First-principles data

| formula | space group | system | theory | remark | result |
|---|---|---|---|---|---|
| rock-salt HfN | Fm-3m | - | RPA on RPBE's orbitals, for r2SCAN+rVV10's lowest face | - | surface energy γ (RPA) 1.94 J/m^2 |
| ordered Mg0.4Cd0.6Se | I-4m2, #119 | - | HSE | - | formation energy per atom -1.02 eV atom⁻¹ |
| Ni9O10 (10-3) | P-1, #2 | - | r²SCAN | - | ΔE_H2O* (r2SCAN) -0.63 eV |
| MgCu2-type ZrFe2 (331) | - | - | r²SCAN | - | E_surf 2.50 J/m^2 |
| Ba2Nd2Fe4O11 | Cmmm | - | r2SCAN+U | 4f moments left out | net magnetic moment μ 0.00 μB per atom |
| ThPtGa3 | I4mm, #107 | - | r²SCAN | - | formation energy per atom -0.86 eV atom⁻¹ |
| Nb5GaSn2 | I4/mcm | (210) surface | r²SCAN | - | E_surf 2.03 J/m^2 |
| L12 Fe3Ga | Pm-3m | (111) surface | r²SCAN | - | E_surf 1.99 J/m^2 |